crystal  symmetry  case  theory  remark  result
strontium- and titanium-codoped wurtzite AlN, with 8.33% and 8.33% of cation sites occupied, respectively  -  zero pressure, one Al40Sr4Ti4N48 SQS, single-domain state  DFT (PBEsol)  the same calculation in r2SCAN+rVV10 missed its lab check  piezoelectric constant d33 8.5 pm/V; piezoelectric constant d31 -3.4 pm/V; piezoelectric constant d15 -4.2 pm/V; piezoelectric constant d33,f of a clamped film (along c) 5.78 pm/V
amorphous SiO2 with 4.1 OH per nm²  -  band of the skeletal bend at N bonded to two C and Hf (mixed with the skeletal bend at Hf bonded to two N and two O; 2 modes per cell) at the reacting site after the step O-H* + O-Hf(NEtMe)3* → (O)2Hf(NEtMe)2* + HNEtMe (earlier: Hf(NEtMe)4 binds at O-H and loses NEtMe as HNEtMe), 1.5 nm² cell  r²SCAN+rVV10  not checked against measurements; one small patch, and a learned potential made the glass; the product may have lower forms  infrared intensity (per cell, field normal to the surface) 8.6 km/mol
monoclinic HfO2  No. 14  Sn incorporated on the Hf sublattice next to an interstitial H atom (Sn(Hf)–H(i)), charge 0, spin 1/2, about C1 symmetry, nucleus: O with 3 Hf at 2.11 to 2.25 Å and 1 Sn at 2.18 Å, 2.18 Å from the atom with the most spin  hybrid DFT (HSE06)  this charge is never the stable one  net p spin on the atom (in its PAW sphere) 0.028 electrons
bare Ru(0001)  -  reaction RuO4 → RuO3* + O* at a full inhibitor layer of ethanethiol (bound by EtSH → C2H5S* + ½ H2; 6.3 per nm²), less one molecule per cell,, 1.57 nm² cell  rev-vdW-DF2//r²SCAN+rVV10  not checked against measurements; an unconfirmed saddle; the inhibitors move aside, over an unknown barrier  transition-state energy (relative to the separated reactants) -2.43 eV; shift of the transition-state energy by the inhibitor (inhibited less uninhibited surface, each at its best site) 2.11 eV
gaseous chlorodimethylgallium (GaMe2Cl)  -  Ga atom (bonded to 2 C and Cl), isolated, in vacuum  RPBE ΔSCF on r²SCAN+rVV10 geometries  its lab check passed, but lacked some of these elements  core-level Ga 2p3/2 binding-energy shift (relative to Ga bonded to 3 C in gaseous GaMe3) 1.01 eV
glassy HfSiO4  -  reaction Hf-O + H2 → Hf-H + H-O of one molecule with one Hf-O bond, 3-bond average, typical sites  PBE0-D3(BJ) on r²SCAN+rVV10 geometries  barely checked against measurements; a learned potential made the glass; probably about 0.2 eV too low, to judge by coupled cluster on molecules; the search is unsure in glasses with a metal; at some sites the attacked bond doesn't fully break  transition-state energy (relative to the free gas and the empty glass) 1.77 eV
H-terminated Si(100)-(2×1) (one H per dimer atom)  -  Cl atom (in Cl3In; bonded to In, and to Si of the surface) of reacted InCl3 (inserted into a surface Si-Si bond), adsorption density 0.85 nm⁻²  r²SCAN on r²SCAN+rVV10 geometries  other products may be lower  Bader charge of Cl (ground state) -0.73 e; Bader charge of Cl (with the core hole, counting its charge) -0.04 e; adsorbate's gain of Bader electrons with the core hole (which overstates the charge transfer) 0.28
aqueous-phase scission of the silicon–nitrogen bond in Si(CH3)3-NHSiH3 (a molecular model for SiCN) by the F⁻ ion  -  3 extra explicit H2O, [etchant] = 1 M, direct route, no adduct  r²SCAN-D4/SMD//B3LYP-D4  this method missed its lab check; ωB97M-V's Si-N barriers are far below those from measured etch rates  Gibbs energy barrier at 25 °C (largest rise from the reactants or any minimum reached first) 95.8 kJ/mol; log10 of the Eyring rate per bond in s⁻¹ (25 °C, 1 mol/L of etchant) -4.0
reaction AlH3(N(CH3)3)* → AlH2(N(CH3)3)* + H* on Mo(110) precovered with 5.3 Br per nm²  -  1.12 nm² surface supercell  harmonic transition-state theory on RPBE//rev-vdW-DF2  the layer rearranges into a higher form than its reference, and a lower one may exist; may be too fast, as any rise to the separated fragments isn't counted  log10 of the reaction probability per collision from the gas (300 °C, if the layer doesn't block it) 0.0
monoclinic Ga2O3  -  As incorporated on the Ga sublattice (As(Ga)), lowest-energy structure taken separately for each charge  DD-r²SCAN  not checked against measurements  relaxation volume (charge 0) 9.3 Å³; slope of the formation energy with tensile biaxial strain in the (001) plane (charge 0) -165 meV/%; slope of the formation energy with tensile strain under uniaxial stress along [100] (charge 0) -51 meV/%
3C-SiC  F-43m  Nb on C's site, charge +3, Nb relaxed off the site, like an interstitial beside a vacancy, no free-carrier scattering  r²SCAN + T-matrix and Boltzmann transport  this method missed its lab check on dopants that give free carriers; the defect's scattering is probably a little low; may not be converged in the phonon mesh; rough, as it's largely extrapolated to long waves  lattice thermal conductivity at 300 K (1e21 defects/cm³) 54.9 W/(m K)
H_i in the interfacial region of SiO2 on Si(111)  -  amorphous SiO2 layer, 5.3 Å away from interface 2, bonded to 1 oxygen when the charge is +1 and to 1 silicon when it is -1  hybrid DFT (HSE06)  one site in one model; shallow levels aren't counted  stable charge with the Fermi level at the VBM of Si 1 e; stable charge with the Fermi level at the CBM of Si -1 e
CH3NHCH2 on Ni-terminated δ-Ni2Si(100), axes b < a < c  -  -  rev-vdW-DF2  this method missed its lab check  formation energy (against CH4(g), NH3(g) and H2(g)) 1.17 eV
fragmentation of adsorbed SiCl2OH into SiCl2 and OH adspecies on Si-terminated t-WSi2(112)  -  -  harmonic transition-state theory on RPBE//rev-vdW-DF2  no saddle, as the path falls straight to the products  log10 of the forward rate constant in s⁻¹ (200 °C) 13.0; log10 of the forward rate constant in s⁻¹ (300 °C) 13.1; log10 of the forward rate constant in s⁻¹ (400 °C) 13.1; log10 of the backward rate constant in s⁻¹ (300 °C, per site at unit coverages) 9.6
TiN  No. 225  substitutional O on the N site at the coherent (111) twin boundary with the mirror plane on the cation layer  RPBE on r²SCAN geometries  not checked against measurements; the reference site may not be converged  segregation energy (on the site nearest the fault plane, negative if bound) -0.035 eV
O impurity in the Σ5 (001) twist GB of fcc Ir  -  one segregated atom for every 0.74 nm² of boundary  DFT (r2SCAN)  only its sign was checked against measurements  Rice-Wang change in the work of separation per solute atom (negative if embrittling) (solute at its most stable site on either fracture surface) -2.51 eV; change in the work of separation per area (solute at its most stable site on either fracture surface) -0.54 J/m²